| formula | symmetry | system | theory | remark | result |
|---|---|---|---|---|---|
| hydroxylated hexagonal La2O3(0001), with 10.0 OH per nm² | - | C atom (in C2H5S; bonded to 3 H and C) of reacted EtSH (split into C2H5S (on La) and H (on O)), coverage 0.83 per nm² | r2SCAN ΔSCF on r2SCAN+rVV10 geometries | its lab check passed, but had no case like this; one of several forms of this termination; the surface is metastable, as it has a lower form; other products may be lower; a little less sure, as it converged slowly | core-level C 1s binding energy (from the vacuum level of the adsorbate-free surface, calibrated to one measured line) 288.81 eV |
| gaseous P(OEt)2 | - | name: diethoxophosphorus | ωB97M-V//ωB97X-D3(BJ) | - | P 3p share of the extra electron's orbital in the relaxed anion 87 %; O 2p share of the extra electron's orbital in the relaxed anion 6 %; root-mean-square radius of the extra electron's orbital in the relaxed anion 1.8 Å |
| Mo(110), with half a layer of O in threefold hollows (2×1) | - | surface Mo atom (bonded to O and 10 Mo, and to O and C of the adsorbate; 1.2 Å below the adsorbate-free surface's top heavy atom; one of 2 alike) beside intact adsorbed CoCp(CO)2, coverage 0.89 per nm² | RPBE ΔSCF on r2SCAN+rVV10 geometries | its lab check passed, but had no case like this | core-level Mo 3d5/2 binding energy (from the Fermi level, calibrated to one measured line) 228.14 eV; core-level Mo 3d5/2 binding-energy shift (relative to the substrate's own line) 0.25 eV |
| amorphous InGaZnO4 (cooled at 270 K/ps) | - | O atom (bonded to 2 Ga and 1 Zn; 3.58 Å from the defect) at an O vacancy (charge +2; the missing O was bonded to 3 In and 1 Zn; nearest metals In at 1.8 Å, Zn at 2.2 Å, In at 2.4 Å, In at 2.6 Å and Zn at 3.3 Å) | LAK on r2SCAN geometries | such values missed their lab check; a learned potential made the glass; includes a lasting rearrangement of the glass | quadrupole coupling C_Q of ¹⁷O 4.64 MHz |
| Si | Fd-3m | V_Si at the core of an interstitial Frank partial dislocation, Burgers vector 1/3⟨111⟩, line along ⟨110⟩, fault plane (111), core structure: 5/7 ring, with every atom fourfold, one defect per 15.4 Å of line | HSE06 on r2SCAN geometries | not checked against measurements | transition level above the bulk valence band (-1/-2, in the bulk) 0.94 eV |
| missing gallium atom near the interface of amorphous Al2O3 grown on amorphous InGaZnO4 | - | in the amorphous InGaZnO4, 0.4 Å away from interface 1 | TASK | one site in one model; one charge is only metastable; the glass itself may hold the carrier; the defect moves or rebonds away from this site; includes a wider rearrangement of the stack; the same calculation in HSE06 missed its lab check | transition level above valence band of amorphous InGaZnO4 (+3/+2) -0.61 eV; transition level above valence band of amorphous InGaZnO4 (+3/+1) -0.86 eV |
| gaseous In(NMe2)(OH)2 | - | - | PBE0-D3(BJ) | - | dipole moment 0.47 D; HOMO energy -6.19 eV; theoretical HOMO-LUMO gap 4.59 eV; zero-point energy 281.2 kJ/mol; standard entropy at 298 K 413 J/(mol K); harmonic wavenumber of the strongest infrared band 2970 cm-1 |
| clean TiN (100) facet | - | TiCl4 adsorbed on a full inhibitor layer of bis(dimethylamino)dimethylsilane (bound by SiMe2(NMe2)2 → SiC4H12N* + C2H6N*; 1.1 per nm²), surface cell area 1.78 nm² | r2SCAN+rVV10 | not checked against measurements | molecular adsorption energy (negative if bound) -3.06 eV |
| a-Al2O3 with an OH site density of 7.2 sites/nm² | - | reaction O-H* + Mo(MeCp)(CO)2(NO) → O-Mo(CO)2(NO)* + MeCpH (Mo(MeCp)(CO)2(NO) = dicarbonyl(methylcyclopentadienyl)(nitrosyl)molybdenum) at a full inhibitor layer of bis(dimethylamino)dimethylsilane (bound by SiMe2(NMe2)2 + H* → SiC4H12N* + C2H7N; 1.8 per nm²), supercell area 1.11 nm², p_gas = 10 Pa | transition-state theory on HSE06-D3(BJ)//r2SCAN+rVV10 | not checked against measurements; an unconfirmed saddle; one patch of a glass that a learned potential made; the slab has a lower form; with estimated vibrations | log10 of the net rate per site in s⁻¹, ignoring competing reactions (150 °C) -22.4; log10 of the net rate per site in s⁻¹, ignoring competing reactions (250 °C) -18.6; log10 of the net rate per site in s⁻¹, ignoring competing reactions (350 °C) -15.9 |
| amorphous multicomponent oxide with In, Ga and Zn cations in a mole ratio of 4:2:3 | - | In atom (bonded to 5 O; to 6 O without the defect; 2.56 Å from the defect) at an O vacancy holding two H (charge +2; as one H on metal and a hydroxyl; the missing O was bonded to 4 In; nearest metals In at 2.1 Å, In at 2.3 Å, In at 2.6 Å, In at 2.6 Å and In at 3.3 Å) | r²SCAN | such values missed their lab check, which had only other elements; a learned potential made the glass | quadrupole coupling C_Q of ¹¹⁵In 227 MHz; field-gradient asymmetry η 0.37 |
| amorphous HfO2 with 6.7 OH per nm² | - | (cyclopentadienyl)tris(dimethylamido)hafnium adsorbed on a full inhibitor layer of (dimethylamino)trimethylsilane (bound by SiMe3(NMe2) + H* → SiC3H9* + C2H7N; 2.5 per nm²), 1.19 nm² cell | transition-state theory on rev-vdW-DF2//r2SCAN+rVV10 | not checked against measurements; one patch of a glass that a learned potential made; with estimated vibrations | log10 of the rate constant of molecular desorption in s⁻¹ (150 °C) 11.9 |
| a-Si3N4 slab terminated by NH2 (4.3 nm⁻²) and NH (4.3 nm⁻²) | - | reaction C2F3O2* + H* → CF3COOH at a full inhibitor layer of CF3COOH (bound by CF3COOH + NH2* → C2O2F3* + NH3; 3.4 per nm²), surface cell area 1.16 nm² | r2SCAN+rVV10 | this method missed its lab check on layers' densities and losses; its edge-sharing tetrahedra may be unusually reactive; one patch of a glass that a learned potential made; the slab has a lower form | reaction energy (to the separated products) 3.91 eV |
| reaction 4/3 AlH3(N(CH3)3)(g) + RuCl4(g) → Ru(s) + 4/3 AlCl3(g) + 4/3 N(CH3)3(g) + 2 H2(g) | - | - | RPBE//rev-vdW-DF2 | this method missed its lab check, putting depositions too far uphill | electronic reaction energy -5.85 eV; reaction free energy with each gas at 1 bar (200 °C) -7.24 eV; reaction free energy with each gas at 1 bar (300 °C) -7.51 eV; reaction free energy with each gas at 1 bar (400 °C) -7.78 eV |
| amorphous multicomponent oxide with In, Ga and Zn cations in a mole ratio of 1:4:1 | - | O atom (neighbours Ga at 1.89 Å (which has 3 O), In at 2.15 Å (5 O), In at 2.15 Å (5 O), Ga at 2.25 Å (5 O); 2.53 Å from the defect) at an O vacancy (charge +1; the missing O was bonded to 1 In and 2 Ga; nearest metals Ga at 1.7 Å, In at 2.2 Å, Ga at 2.7 Å, In at 3.4 Å and Ga at 3.4 Å) | LAK on r2SCAN geometries | not checked against measurements; a learned potential made the glass; this form is never the stable one in HSE06 | isotropic ¹⁷O hyperfine coupling -89.0 MHz; principal ¹⁷O hyperfine value (smallest in size) -77.0 MHz; principal ¹⁷O hyperfine value (middle in size) -77.0 MHz; principal ¹⁷O hyperfine value (largest in size) -113 MHz |
| the gas-phase reaction MoH6 + NH3 → MoH5(NH2) + H2 | - | - | ωB97M-V//PBE0-D3(BJ) | not checked against measurements; the reactants first form a complex; the barrier from the reactants' complex may be much higher | activation enthalpy at 298 K (one step, from separated reactants) -17.2 kJ/mol; Gibbs energy of activation at 298 K and 1 bar (one step, from separated reactants) 22 kJ/mol; Gibbs energy of activation at 500 K and 1 bar (one step, from separated reactants) 48 kJ/mol; Gibbs energy of activation at 700 K and 1 bar (one step, from separated reactants) 74 kJ/mol |
| CCCHCC(ads) on the mixed Sc–Si termination of ScSi(010) (unit cell edges c < a < b) | - | - | rev-vdW-DF2 | this method missed its lab check | formation energy (against CH4(g) and H2(g)) 7.59 eV |
| Cu on free-standing graphene with a quadruple vacancy formed by removing one C and its three nearest neighbours | - | - | r2SCAN+rVV10 | not checked against measurements; the atom falls into the opening, which then holds it; leaving the opening costs more | barrier to pass through the sheet from where it lands 0.00 eV |
| gaseous OsI3⁺ | - | triplet, cation of: osmium triiodide | ωB97M-V//ωB97X-D3(BJ) | - | electronic energy of the quintet relative to the triplet 0.23 eV |
| Mo(NH)Br(ad) → Mo(NH)(ad) + Br(ad) on β-Mo2N(001) (Mo/N-terminated) | - | - | RPBE//rev-vdW-DF2 | the saddle has no imaginary mode on a rigid slab; the program warned about an electronic state | activation barrier from the adsorbed reactant 0.84 eV |
| N2H4* decomposition to 2 NH2* on the acetylacetonate-covered Rh(111) surface (1.3 ligands/nm²) | - | 1.57 nm² cell, acac: acetylacetonate | r2SCAN+rVV10//rev-vdW-DF2 | the same calculation in rev-vdW-DF2 missed its lab check on clean surfaces' barriers; any barrier to entering the layer is left out; the slab's lower magnetic state isn't used | energy of the transition state relative to the gas-phase reactant -1.41 eV |
| Ge | Fd-3m | Sn on Ge's site at the Lomer edge dislocation, Burgers vector 1/2⟨110⟩, line along ⟨110⟩, glide plane (001), core structure: 5/7 ring, one defect per 16.1 Å of line | HSE06 on r2SCAN geometries | the same calculation in r2SCAN missed its lab check in Si; an electronic state is unsure; the crystal between the cell's cores is strongly sheared | binding energy to the dislocation (positive if they attract, Fermi level 0.05 eV above the valence band) 0.67 eV; binding energy to the dislocation (positive if they attract, Fermi level 0.14 eV above the valence band) 0.67 eV |
| isolated system of one neutral titanium atom and one neutral nickel atom | - | lowest-energy electronic solution found | scalar-relativistic r2SCAN | - | highest occupied orbital energy (0.2 Å apart) -4.51 eV; highest occupied orbital energy (0.25 Å apart) -4.58 eV; highest occupied orbital energy (0.3 Å apart) -5.05 eV; highest occupied orbital energy (0.35 Å apart) -5.37 eV; highest occupied orbital energy (0.4 Å apart) -6.06 eV; highest occupied orbital energy (0.45 Å apart) -4.84 eV |
| anion dissociation (PHBr2⁻ → PHBr + Br⁻, gas phase) | - | - | ωB97M-V//ωB97X-D3(BJ) | not checked against measurements | dissociation energy at 0 K 0.97 eV |
| ZrHfO4 | P2_1 | Na dopant on a Hf site (Na(Hf)), ordered alloy | r²SCAN | this charge state isn't settled | local moment on the Na atom (charge +2, in its PAW sphere) 0.00 μB; local moment on the Na atom (charge 0, in its PAW sphere) 0.00 μB |